Calculations on SmHgMo2O8 (space group P-1) with r2SCAN+rVV10 (remark: 4f moments left out) yield a net magnetization of 0.00 Bohr magnetons per atom. Calculations on tetragonal cesium barium palladium silicide (CsBa2Pd2Si15) (space group I-4, tetragonal) with r2SCAN meta-GGA yield a net magnetization of 0.00 Bohr magnetons per atom. Calculations on La2ZnSiO6 (space group P-1) with GGA-PBEsol yield a volume of 13.9 Å^3/atom. With HSE06 hybrid DFT, we obtain for tetragonal Al2 As1 Sb1 (space group I-42d, tetragonal) a theoretical energy band gap of 1.84 eV. With PBEsol, with the gap widened to HSE06's, we obtain for tetragonal copper gallium aluminum selenide (Cu2GaAlSe4) (space group I-4, tetragonal) (carriers: electrons) an ion-clamped dielectric constant (E_g increased to the HSE06 value) of 7.4 and a static permittivity ε_s (HSE06-corrected band gap) of 9.6. With r2SCAN meta-GGA, we obtain for cubic Li-Ca-Ag compound LiCaAg2 (space group Fm-3m, cubic) a volume of 21.3 Å^3/atom. With r2SCAN meta-GGA, we obtain for the (10-1) surface of KNbS2 (space group P21/m) a γ_surf of 0.23 J m-2. Calculations on Hf3Zr2C2 (space group Cm) with r2SCAN meta-GGA yield a net magnetization of 0.00 Bohr magnetons per atom. Calculations on orthorhombic In1 O4 Si1 Y1 (space group Pnma, orthorhombic) with HSE06 hybrid DFT yield a theoretical minimum direct band gap of 2.21 eV and a theoretical band gap with SOC of 2.19 eV. With r2SCAN with independent particles and HSE06's gap, we obtain for rhombohedral Ge2 Te5 Zn3 (space group R3m, rhombohedral) a spread in the absorption edge across light polarizations of 0.09 eV, an electronic contribution to the relative permittivity at the independent-particle level of 14.00, a maximum theoretical power conversion efficiency (PCE) of a solar absorber layer 30 nm thick of 22.6 % and a linear absorption coefficient at a wavelength of 589 nm of 27.03 per μm. With r2SCAN meta-GGA, we obtain for cubic strontium holmium nickel hydride (SrHoNiH5) (space group P2_13, cubic) an E_f of -0.59 eV per atom. With full matrix elements in PBEsol, on HSE06's bands, we obtain for hexagonal barium bismuth nitride (Ba3BiN) (space group P6_3/mmc, hexagonal) (carriers: holes) a hole mobility μ_h (full matrix elements) of 200 cm²/Vs. With r2SCAN+rVV10, we obtain for a (102)-oriented surface of tetragonal tin telluride (SnTe3) (space group P4/mmm, tetragonal) (remark: perhaps lowered by a distortion) a γ_surf of 0.30 J m-2. Calculations on CoFeO3 (space group Pnma) with r2SCAN+U yield a volume of 8.9 Å^3/atom. Calculations on cubic lithium zirconium cobalt silicide (LiZrCoSi) (space group F-43m, cubic) with r2SCAN meta-GGA yield a volume of 13.1 Å^3/atom. Calculations on luzonite-type InGa3N4 with the Bethe-Salpeter equation for an X-ray absorption spectrum (on r2SCAN's bands) yield a Bethe–Salpeter N 1s photoabsorption cross section at the lowest-energy peak of 2.51 Mb. With Ziman's formula (on r2SCAN's electron-phonon coupling, with PBEsol's spin-orbit correction), we obtain for hexagonal hafnium beryllium silicide (HfBeSi) (space group P6_3/mmc, hexagonal) (spin-orbit: if heavy) a relative increase in electron-phonon resistivity with temperature at 300 K in r²SCAN (spin-orbit correction included, if any) of 0.425 % per K. Calculations on tetragonal SiS2 (temperature: 300) with Boltzmann equation in r2SCAN yield an average lattice thermal conductivity at 300 K (r2SCAN) of 14.5 W/mK, a smallest eigenvalue of the κ_L tensor at 300 K (r2SCAN-BTE) of 13.46 W/mK, an anisotropy factor κ_lat(max)/κ_lat(min) at T = 300 K from the BTE with the r2SCAN meta-GGA of 1.23, an average relative linewidth ⟨Γ/ω⟩ at 300 K from the r2SCAN phonon Boltzmann equation of 0.54 % and a coherence fraction κ_C/(κ_P + κ_C) at 300 K from r2SCAN BTE calculations of 0.85 %. With a learned potential, on a structure that the potential relaxed and DFT didn't, we obtain for cubic H1 N7 Sc2 Zr6 (space group Fm-3m, cubic) a volume after relaxation with a machine-learning interatomic potential instead of DFT of 11.68 Å^3/atom, a ΔE_f with both energy and relaxation from an ML potential instead of DFT of -1.784 eV per atom and a MLP-predicted formation energy with respect to competing phases for a structure relaxed by the MLP only, without DFT of 33 meV atom⁻¹. Calculations on LuO(NO3) (space group I-4) with r2SCANh yield a volume of 17.9 Å^3/atom. With r2SCAN meta-GGA, we obtain for the (103) surface of LiNi2P2 (space group I4/mmm) (no spin) a work function Φ of 4.48 eV. Calculations on MnBeB3 (space group Cm) with r2SCAN meta-GGA yield a net magnetization of 0.00 Bohr magnetons per atom. Calculations on tetragonal zinc aluminum sulfide (ZnAl2S4) (space group I-4, tetragonal) with HSE06 hybrid DFT yield a theoretical minimum direct band gap of 4.34 eV. With HSEsol, we obtain for tetragonal copper zinc titanium sulfide (Cu2ZnTiS4) (space group P-42m, tetragonal) a theoretical minimum direct band gap of 2.33 eV, a calculated density of 4.12 g/cm³ and a decomposition energy ΔE_d (compound minus competing phases) of 141 meV atom⁻¹. Calculations on orthorhombic Cs-Sn-Bi compound CsSnBi(001) surface (space group Pnma, orthorhombic) with r2SCAN meta-GGA yield a VBM depth below vacuum of 3.54 eV. With r2SCAN, from the Fermi surface, we obtain for monoclinic rubidium palladium phosphide (RbPd2P2) (space group C2/c, monoclinic) an average unscreened plasma frequency of 3.36 eV. With perturbation theory (r2SCAN), we obtain for RhIrS3 (space group R-3) (temperature: 600, bands: hse06, carriers: holes, doping: 19) a high-frequency dielectric constant ε_∞ used in the AMSET calculation of 18.4. Calculations on tetragonal silver beryllium sulfide (Ag2Be9S10) (space group P-4m2, tetragonal) with r2SCAN meta-GGA yield an E_f of -1.01 eV per atom. Calculations on tetragonal copper titanium oxide (Cu2TiO4) (space group I4_1/amd, tetragonal) with r2SCAN+U yield an E_f of -1.81 eV per atom. With r2SCAN with the gap of HSE06, with independent particles, we obtain for rhombohedral lutetium bismuth chloride (LuBiCl6) (space group R3, rhombohedral) an optical constant k of the film at 193 nm of 1.14 and a 193 nm refractive index (RI) of the film of 2.21. With r2SCAN meta-GGA, we obtain for BiTiWO6 (space group R3) a ΔR between polarizations at 633 nm of 3 points, a mean interband contribution to Im ε between 800 and 2500 nm of 1.5, a spectrally averaged (700–1350 nm) volume-normalised absorption of a small nanosphere in water of 22.5 μm² per μm³ and a spectrally averaged (400–700 nm) volume-normalised absorption of a small nanosphere in water of 2.0 μm² per μm³. Calculations on C14 TiMn2 with r2SCAN, for the best-conducting or the mean polarisation (remark: above a zero of ε1 at 0.39 eV that is too damped to count) yield an E_pl of the lowest plasmon mode (best-conducting or average polarization) of 16.25 eV.